O-adsorbed Au(111) (θ = 13.7 O/nm², initially adsorbate-free surface), A = 0.87 nm² per surface cell / r2SCAN+rVV10 (remark: a rebuilt layer, which a real surface needn't reach) / mean Bader charge before modification of surface Au bonded to 2 O of the added atoms: -0.03 e / q_Au from Bader analysis, averaged over surface Au with 2 bonded added O, after modification: 0.34 e / avg. Au-Au back bond length, surface before modification, intact bonds, surface Au with 2 added O: 2.907 Å / mean bond distance from surface Au carrying 2 added O to its back-bonded Au neighbors, intact bonds, after modification: 3.013 Å
amorphous InGaZnO_x (In/Ga/Zn molar ratio 2/1/1), Ga atom (bonded to 4 O; 2.68 Å from the defect) at interstitial H (charge +1; as a hydroxyl; nearest metals Zn at 2.5 Å, In at 2.5 Å, Ga at 2.7 Å, In at 2.7 Å and In at 2.9 Å) / DFT-r2SCAN (remark: not checked against measurements; a learned potential made the glass; includes a lasting rearrangement of the glass; without the cell's charged background, about 0.2 eV higher per unit of positive charge; with the core hole its sign may differ) / initial-state Ga 1s core-level shift (CLS) from the mean Ga binding energy in the defect-free film: -0.12 eV / change in the atom's initial-state Ga 1s binding energy on introducing the defect: 0.15 eV
V_Ga near the Si3N4/Al0.25Ga0.75N interface on the polar faces of Al0.25Ga0.75N, 3.2 Å into the Al0.25Ga0.75N from interface 1, the metal face, (0001), of Al0.25Ga0.75N against Si3N4, site bonded to 4 N / DFT-HSE06 (remark: one site in one model; shallow levels aren't counted; the defect moves or rebonds away from this site) / thermodynamically stable charge state for EF at the Al0.25Ga0.75N valence band maximum: 4 e / lowest-energy charge state with the Fermi level at the Al0.25Ga0.75N CBM: -3 e
noncrystalline SiO2 with a mixed termination of Me3SiO (2.1 per nm²) and OH (2.1 per nm²), etch step (*O)3Si(OSi(CH3)3) + HF(g) + NH3(g) → (*O)3SiF + NH3(g) + Si(CH3)3(OH)(g) (HF replacing OSi(CH3)3, with NH3 as the proton's relay), initial coordination shell of the reacting Si: 4 O at 1.59, 1.61, 1.65 and 1.65 Å, scissile bond 1.59 Å, supercell area 1.45 nm² / HSE06-D3(BJ)//r2SCAN+rVV10 (remark: one patch of a glass that a learned potential made; one site of one small amorphous model) / calculated thin-slab bandgap (before the etch step, surface states included): 6.50 eV / slab valence band maximum (VBM) including surface states, relative to vacuum, before reaction: -7.68 eV / slab conduction band minimum (CBM) including surface states, relative to vacuum, before reaction: -1.18 eV / calculated post-step slab gap (thin slab, incl. surface states, free of gaseous products): 6.56 eV / vacuum-aligned highest occupied level of the product slab, free of gaseous products: -7.84 eV / E_LUMO − E_vac of the slab (after the step, any gaseous product desorbed): -1.29 eV
reaction Mo((CH3)3CN)2Cl2* → Mo((CH3)3CN)Cl2* + (CH3)3CN* on Mo(110) precovered with 9.1 CO per nm², lateral cell area: 1.75 nm² / harmonic transition-state theory on optB88-vdW//rev-vdW-DF2 (remark: the same calculation in rev-vdW-DF2 missed its lab check on clean surfaces' barriers; the barrier may be far too high, as the path may not begin at the reactant's lowest pose; the surface itself rearranges; the layer rearranges into a higher form than its reference, and a lower one may exist; any barrier to entering the layer is left out; only an estimate, as no saddle converged; may be too fast, as any rise to the separated fragments isn't counted) / log₁₀ of the reaction probability per gas-surface collision at 300 °C, without blocking by the layer: -1.2
gaseous ScH(NEtMe)2⁻, doublet, anion of: bis(ethylmethylamido)hydridoscandium / ωB97X-D3(BJ) / Hirshfeld charge of the scandium atom: 0.07 e / Hirshfeld charge on the terminal H atom bonded to the central Sc: -0.28 e / Hirshfeld charge on each ethylmethylamido ligand: -0.39 e / Hirshfeld spin density on Sc: 0.88 / unpaired spin population on the terminal H of the central Sc from Hirshfeld analysis: 0.01 / Hirshfeld spin population on each ethylmethylamido ligand: 0.06
Ge(100)-(2×1):H,OH with one of each on every dimer and all OH along the same edge of the row, surface O atom (bonded to Ge, and to Si of the adsorbate; level with the adsorbate-free surface's top heavy atom) beside the adsorbed product of the step O-H* + SiH2(NEt2)2 → O-SiH2(NEt2)* + HNEt2, adsorbed at an areal density of 0.78/nm² / r2SCAN+rVV10 (remark: the product may have lower forms) / O–Ge bond length: 1.80 Å / O–Si(ads) bond length: 1.62 Å
TiI2(ads) → TiI(ads) + I(ads) on Ti5Si3(0001) with mixed Si/Ti termination / r2SCAN+rVV10//rev-vdW-DF2 (remark: the same calculation in rev-vdW-DF2 missed its lab check; run without spin, with rev-vdW-DF2's change with spin added) / activation barrier relative to the adsorbed reactant: 0.06 eV
reaction Al(CH3)3* → Al(CH3)2* + CH3* on Al/Sc-terminated Al3Sc(111) precovered with 2.5 Me-amd per nm², 2.03 nm² cell, Me-amd: N,N'-dimethylacetamidinate / optB88-vdW//rev-vdW-DF2 (remark: this method puts whole depositions too far uphill; the layer rearranges into a higher form than its reference, and a lower one may exist) / reaction energy with each species adsorbed separately: -0.13 eV
Zn–Te bond oxidation in Zn(OH)(H2O)2-TeH (ZnTe cluster model) by aqueous Br2, extra explicit H2O: 3, etchant: 1 mol/L, reaction type: multistep oxidation / PBE0-D3(BJ)/SMD//B3LYP-D4 (remark: this method missed its lab check; the vibrations don't confirm a saddle; includes the metal's uptake of water; the metal may hold too few waters) / Gibbs energy of the fourth transition state relative to the separated reactants (Zn-Br forms and Zn-Te breaks, 25 °C): -159.7 kJ/mol
an O vacancy with added 2 H near the interface of orthorhombic Hf0.5Zr0.5O2(100) on amorphous Al2O3, 0.7 Å into the amorphous Al2O3 from interface 1 / DFT-HSE06 (remark: one site in one model) / net spin magnetic moment in charge state +1: 1 μB / highest Hirshfeld atomic spin density, on Zr, q = +1: 0.36 μB
gaseous RuFCl2, name: dichlorofluororuthenium / G0W0@ωB97X-D3(BJ)//ωB97X-D3(BJ) (remark: not checked against measurements) / ionisation energy of occupied level 7, counted from the highest, degenerate levels grouped: 12.1 eV / ionisation energy of occupied level 8, counted from the highest, degenerate levels grouped: 12.5 eV / ionisation energy of occupied level 9, counted from the highest, degenerate levels grouped: 12.9 eV / ionisation energy of occupied level 10, counted from the highest, degenerate levels grouped: 12.9 eV / ionisation energy of occupied level 11, counted from the highest, degenerate levels grouped: 13.4 eV / ionisation energy of occupied level 12, counted from the highest, degenerate levels grouped: 13.5 eV
hydroxylated anatase TiO2(001), with 4.7 terminal OH per nm², surface Ti atom (bonded to 5 O, and to O of the adsorbate; 1.5 Å below the adsorbate-free surface's top heavy atom) beside the adsorbed product of the step O-Ti(OEt)3* + H2O → O-Ti(OH)(OEt)2* + EtOH (earlier: Ti(OEt)4 monomer binds at O-H and loses OEt as EtOH), coverage 0.78 per nm² / PBEsol ΔSCF on r2SCAN+rVV10 geometries (remark: its lab check passed, but had no case like this; the real surface's full reconstruction is left out; the product may have lower forms; less sure for a transition metal in a compound) / Ti 2p3/2 CLS relative to the substrate component: -0.13 eV
clean AlN(10-10) slab, surface Al atom (bonded to 3 N, and to Cl of the adsorbate; 0.1 Å below the adsorbate-free surface's top heavy atom; one of 3 alike) beside reacted Si2Cl6 (split into Cl4Si2 (on Al and N) and 2 × Cl (on Al)), adsorbed at an areal density of 1.08/nm² / PBEsol ΔSCF on r2SCAN+rVV10 geometries (remark: its lab check passed, but had no case like this; its calibration, in a metal, may not carry over; other products may be lower) / binding energy Eb of the aluminum 2p3/2 level with respect to the vacuum level of the surface without adsorbates (calibrated to one measured line): 78.02 eV
initially bare Ag(111), after adsorbing 10.4 F per nm², reaction F(g) → F(surface), 0.86 nm² cell / r2SCAN+rVV10 (remark: this method missed its lab check; a rebuilt layer, which a real surface needn't reach) / average reaction energy from zero to this coverage: -3.48 eV
amorphous gallium zinc oxide with an atomic Ga:Zn ratio of 2:1, O atom (bonded to 3 Ga at 1.87 to 1.93 Å) (the higher in coupling of 2 such), quenched structure 6, no defects / r2SCAN with semicore states (remark: such values missed their lab check; a learned potential made the glass) / NQCC C_Q for ¹⁷O: 6.00 MHz
an extra Zr atom in hydrogenated amorphous silicon carbonitride (SiCN:H) with 39% H, charge +2, Fermi level at mid-gap, mean over cells' lowest sites / DD-PBE0 on r2SCAN geometries (remark: not checked against measurements; the glass is a bond-switching model) / solution energy relative to a free Zr atom: -3.80 eV
a-Si3N4 (4.3 F nm⁻², 4.3 NH nm⁻²), etch step (*N)2(*NH)SiF + CHF3(g) → (*N)2SiF2 + *NH(CHF2) (CHF3 breaking the Si-N back bond (to *NH)), Si site with initial bond lengths Si-F 1.59 Å and Si-N 1.69, 1.80, 1.84 Å, breaking the 1.69 Å bond, 1.16 nm² cell / RPBE//r2SCAN+rVV10 (remark: not checked against measurements; one patch of a glass that a learned potential made; one site of one small amorphous model; other bonds change too; the surface is metastable, as it has a lower form) / reaction energy from separated reactants to product at the most favorable site found: 2.44 eV
ordered Hf0.5Zr0.5O2 [#4], point defect Pd_Zr, ordered alloy, elemental reference states for all atomic chemical potentials / DFT-HSE06 (remark: a hybrid suits this metal reservoir poorly; not checked against measurements) / defect formation energy of the -3 charge state for EF at the valence band edge: 19.64 eV / defect formation energy of the -4 charge state for EF at the valence band edge: 24.05 eV
rhombohedral YOF [R-3m], Nb on Y's site / DFT-HSE06 (remark: less sure for a partly filled d or f shell; the carriers may be the host's own; a charge may not be stable; the host's gap may be too narrow) / transition level (2−/0) above Ev: 6.08 eV / transition level (2−/0) below Ec: 0.56 eV
monoclinic HfO2 [P21/c], F on O's site next to Y on Hf's site, charge -1, spin 1/2, on the O site with 3 Hf at a mean 2.08 Å, about C1 symmetry / DD-PBE0 on HSE06 geometries / summed spin population Σρ(F): 0.01 electrons / summed spin population Σρ(Hf): 0.63 electrons / summed spin population Σρ(O): 0.36 electrons / summed spin population Σρ(Y): 0.00 electrons
added chlorine atom in amorphous W2N, average over simulation cells, zero-point energy not included / RPBE on rescaled r2SCAN geometries (remark: not checked against measurements; a cell of the glass isn't fully settled; the settled glass's own saddles weren't calculated, which makes the barrier unsure; an unconverged hop may be higher; the glass itself settled at a saddle, which makes this unsure; leaves out a cell with no converged saddle; for H in metallic glasses such barriers are mostly above the measured ones; a learned potential made the glass) / permeability activation energy EΦ per atom referenced to Cl2(g): 4.13 eV
otherwise passivated Si(001)-(2×1):H surface, reaction GeCl3* + H* → GeCl2* + HCl(g) (elimination from an adsorbed fragment; the group's Cl leaves with the other site's H) at the two atoms of one dimer (Si-GeCl3 and Si-H), lateral cell size 2.36 nm² / transition-state theory on HSE06-D3(BJ)//r2SCAN+rVV10 with a ωB97M-V cluster correction (remark: not checked against measurements; the products lie above the transition state; the saddle may be that of another motion) / barrier-crossing rate constant at 400 °C expressed as log10(k/s⁻¹): -7.6 / barrier-crossing rate constant at 600 °C expressed as log10(k/s⁻¹): -2.6 / barrier-crossing rate constant at 800 °C expressed as log10(k/s⁻¹): 0.6 / barrier-crossing rate constant at 1000 °C expressed as log10(k/s⁻¹): 2.8
HfC (hafnium carbide) [#225], Ag interstitial migration / HSE06 on r2SCAN geometries (remark: not checked against measurements; a hybrid on so coarse a k-mesh is unreliable in a metal) / migration energy for three-dimensional diffusion: 2.77 eV